DFT results

With HSE06, we obtain for Mg on Si's site in alpha-quartz SiO2 (P3221) (charge -1, spin 1/2, about C1 symmetry, nucleus: O with 1 Si at 1.57 Å and 1 Mg at 1.88 Å, 2.76 Å from the atom with the most spin) (remark: HSE06, which gave the structure, may spread the hole too far) a p contribution to the site's PAW-sphere spin magnetisation of 0.138 electrons.
With HSE06, we obtain for a vacancy of Ti in rutile TiO2 (P42/mnm) (charge 0, spin 1, about C1 symmetry, nucleus: O with 1 O at 1.21 Å, part of the defect and with the most spin) (remark: the state is in doubt) a p contribution to the site's PAW-sphere spin magnetisation of 0.885 electrons.
Calculations on V_N in 2H-AlN (charge 0, spin 1/2, about Cs symmetry, nucleus: N with 4 Al at 1.88 to 1.89 Å, 1.88 Å from the atom with the most spin) with HSE06 yield a p contribution to the site's PAW-sphere spin magnetisation of 0.033 electrons.
Calculations on Y on Si's site in beta-Si3N4 (P63/m) (charge 0, spin 1/2, about Cs symmetry, nucleus: N with 2 Si at 1.73 Å and 1 Y at 2.17 Å, with the most spin) with HSE06 yield a p contribution to the site's PAW-sphere spin magnetisation of 0.457 electrons.
Calculations on C_O in HfZrO4 (Pc) (polar orthorhombic phase, Hf and Zr in alternate (001) planes, charge -1, spin 1/2, on the O site with 2 Hf and 2 Zr at a mean 2.19 Å, about C1 symmetry, nucleus: O with 2 Hf at 2.13 to 2.23 Å and 2 Zr at 2.17 to 2.28 Å, 2.55 Å from the atom with the most spin) with HSE06 (remark: this charge is never the stable one) yield a p contribution to the site's PAW-sphere spin magnetisation of 0.039 electrons.
Calculations on Cu_Ga in β-Ga2O3 (C2/m) (charge +1, spin 3/2, on the Ga site with 6 O at a mean 2.00 Å, about Cs symmetry, nucleus: O with 2 Ga at 1.84 to 1.94 Å and 1 Cu at 1.95 Å, 1.95 Å from the atom with the most spin, mean of 2 alike) with HSE06 yield a p contribution to the site's PAW-sphere spin magnetisation of 0.150 electrons.
Calculations on Cl on O's site next to a vacancy of O in α-Al2O3 (R-3c) (charge 0, spin 1/2, about C1 symmetry, nucleus: O with 4 Al at 1.82 to 2.01 Å, 2.62 Å from the atom with the most spin) with HSE06 yield a p contribution to the site's PAW-sphere spin magnetisation of 0.034 electrons.
Calculations on C on O's site next to a vacancy of O in monoclinic HfO2 (P21/c) (charge -1, spin 1/2, on the O site with 4 Hf at a mean 2.20 Å and the O site with 3 Hf at a mean 2.08 Å, about C1 symmetry, nucleus: O with 4 Hf at 2.10 to 2.26 Å, 2.1 Å from the atom with the most spin) with HSE06 yield a p contribution to the site's PAW-sphere spin magnetisation of 0.006 electrons.
With HSE06, we obtain for V_O in monoclinic ZrO2 (charge +1, spin 1/2, on the O site with 3 Zr at a mean 2.09 Å, about C1 symmetry, nucleus: O with 4 Zr at 2.13 to 2.31 Å, 6.09 Å from the atom with the most spin) a p contribution to the site's PAW-sphere spin magnetisation of 0.006 electrons.
Calculations on N_O in rutile SnO2 (charge +2, spin 1/2, about C1 symmetry, nucleus: N with 1 O at 1.40 Å and 2 Sn at 2.06 to 2.25 Å, part of the defect and with the most spin) with HSE06 (remark: this charge is never the stable one) yield a p contribution to the site's PAW-sphere spin magnetisation of 0.545 electrons.
With HSE06, we obtain for F_i-F_i in InGaZnO4 (P2/m) (Ga and Zn ordered in rows, charge -1, spin 1/2, about Cs symmetry, nucleus: O with 1 Ga at 1.97 Å and 3 In at 2.15 to 2.24 Å, 2.48 Å from the atom with the most spin, mean of 2 alike) (remark: this charge is never the stable one) a p contribution to the site's PAW-sphere spin magnetisation of 0.036 electrons.
With HSE06, we obtain for Al on Ga's site next to a vacancy of Ga in wurtzite GaN (P63mc) (charge 0, spin 3/2, about Cs symmetry, nucleus: N with 3 Ga at 1.92 to 1.93 Å, with the most spin, mean of 2 alike) a p contribution to the site's PAW-sphere spin magnetisation of 0.464 electrons.
With HSE06, we obtain for N_O in alpha-quartz GeO2 (charge +1, spin 1, about C1 symmetry, nucleus: O with 2 Ge at 1.73 to 1.76 Å, 2.65 Å from the atom with the most spin) (remark: a lower, rearranged state exists) a p contribution to the site's PAW-sphere spin magnetisation of 0.033 electrons.
With HSE06, we obtain for V_N-V_Si in Si2N2O (Cmc2_1) (charge +1, spin 1, about C1 symmetry, nucleus: N with 1 N at 1.40 Å and 2 Si at 1.87 to 1.93 Å, 3.67 Å from the atom with the most spin) a p contribution to the site's PAW-sphere spin magnetisation of 0.272 electrons.
Calculations on Mg_In in bixbyite In2O3 (Ia-3) (charge +1, spin 1, on the In site with 6 O at a mean 2.19 Å, about C1 symmetry, nucleus: O with 1 Mg at 2.06 Å and 2 In at 2.26 to 2.28 Å, 3.08 Å from the atom with the most spin) with HSE06 (remark: a lower, rearranged state exists) yield a p contribution to the site's PAW-sphere spin magnetisation of 0.575 electrons.
With HSE06, we obtain for N_O in zircon-type HfSiO4 (charge +3, spin 1, about C1 symmetry, nucleus: O with 1 Si at 1.63 Å and 2 Hf at 2.15 to 2.22 Å, 2.92 Å from the atom with the most spin) (remark: this charge is never the stable one; a lower, rearranged state exists) a p contribution to the site's PAW-sphere spin magnetisation of 0.012 electrons.